Simulation summary

With r2SCAN+rVV10, we obtain for Fr2NpO2Br4 in P21/c, No. 14 a magnetic moment of 0.00 Bohr magnetons per atom. Calculations on MgV2Pd9 in P4/mmm, No. 123 with DFT (r2SCAN) yield a magnetic moment of 0.00 Bohr magnetons per atom. Calculations on Co8Sn in I4/mmm, No. 139 with DFT (r2SCAN) yield a magnetic moment of 1.58 Bohr magnetons per atom. With r2SCAN+rVV10, we obtain for Cu5PuBr12 in C2/m, No. 12 a magnetic moment of 0.17 Bohr magnetons per atom. With DFT (r2SCAN), we obtain for ScCoIn in Cmcm, No. 63 a magnetic moment of 0.40 Bohr magnetons per atom. With DFT (r2SCAN), we obtain for VCrPt2 in P4/mmm, No. 123 a magnetic moment of 0.33 Bohr magnetons per atom. With r2SCAN+U, we obtain for vanadium dioxide in P-1, No. 2 a magnetic moment of 0.00 Bohr magnetons per atom. With DFT (r2SCAN), we obtain for TiCo4Pt in F-43m, No. 216 a magnetic moment of 1.07 Bohr magnetons per atom. Calculations on Gd3CuSnS7 in P63, No. 173 with DFT (r2SCAN) yield a magnetic moment of 0.58 Bohr magnetons per atom. Calculations on NaAg2Cl5 in Cmcm, No. 63 with r2SCAN+rVV10 yield a magnetic moment of 0.00 Bohr magnetons per atom. With r2SCAN+U, we obtain for BaCuNiF7 in C2, No. 5 a magnetic moment of 0.00 Bohr magnetons per atom. Calculations on KAg2(SeO3)2 in P-1 with DFT (r2SCAN) yield a magnetic moment of 0.00 Bohr magnetons per atom. With DFT (r2SCAN), we obtain for VRh2Cu in P4/mmm, No. 123 a magnetic moment of 0.07 Bohr magnetons per atom. Calculations on K8Li3Cr4O16 in P1, No. 1 with r2SCAN+U yield a magnetic moment of 0.10 Bohr magnetons per atom. With DFT (r2SCAN), we obtain for Gd4B4O11F2 in C2/c, No. 15 a magnetic moment of 0.00 Bohr magnetons per atom. With DFT (r2SCAN), we obtain for Mo2Cr4Zn3C3 in C2/c, No. 15 a magnetic moment of 0.00 Bohr magnetons per atom. With DFT (r2SCAN), we obtain for Sr3Ga2Al4 in P-6m2, No. 187 a magnetic moment of 0.01 Bohr magnetons per atom. With DFT (r2SCAN), we obtain for TiCrSi in P4/nmm, No. 129 a magnetic moment of 0.00 Bohr magnetons per atom. With DFT (r2SCAN), we obtain for Cr2RuIr9 in P4/mmm, No. 123 a magnetic moment of 0.00 Bohr magnetons per atom. With r2SCAN+U+rVV10, we obtain for Tl3Cd2MnCl9 in P-3m1, No. 164 a magnetic moment of 0.00 Bohr magnetons per atom. With DFT (r2SCAN), we obtain for MnRh14Pt in P4/mmm a magnetic moment of 0.00 Bohr magnetons per atom. With r2SCAN+U, we obtain for KTl2CrF6 in Fm-3m, No. 225 a magnetic moment of 0.30 Bohr magnetons per atom. Calculations on MnBO3 in R-3, No. 148 with r2SCAN+U yield a magnetic moment of 0.80 Bohr magnetons per atom. Calculations on Fe5Ge2 in C2/m, No. 12 with DFT (r2SCAN) yield a magnetic moment of 1.87 Bohr magnetons per atom. Calculations on Ni2Pt in Pm, No. 6 with DFT (r2SCAN) yield a magnetic moment of 0.67 Bohr magnetons per atom. Calculations on La4CoNi2 in C2/m with DFT (r2SCAN) yield a magnetic moment of 0.00 Bohr magnetons per atom. With DFT (r2SCAN), we obtain for Nb3Mn2Al3 in Immm a magnetic moment of 0.00 Bohr magnetons per atom. With DFT (r2SCAN), we obtain for Ni4Rh2Pt3 in C2/m, No. 12 a magnetic moment of 0.74 Bohr magnetons per atom. With DFT (r2SCAN), we obtain for BaEu(CN2)Br2 in Cm, No. 8 a magnetic moment of 1.00 Bohr magnetons per atom. Calculations on NiMn2O8 in P-3, No. 147 with r2SCAN+U+rVV10 yield a magnetic moment of 0.18 Bohr magnetons per atom. Calculations on Ni6Cu3Zn in Cm, No. 8 with DFT (r2SCAN) yield a magnetic moment of 0.29 Bohr magnetons per atom. Calculations on potassium nickel trichloride in P63cm, No. 185 with r2SCAN+U yield a magnetic moment of 0.00 Bohr magnetons per atom.